| Formula | Space group | Method | Magnetic-ion character at the poorer band edge in DMFT, set to 0 if gapless or if a wide band determines the gap [%] |
|---|---|---|---|
| TiW | Cmmm | r²SCAN+DMFT at 600 K with a fixed double counting | 0.00 |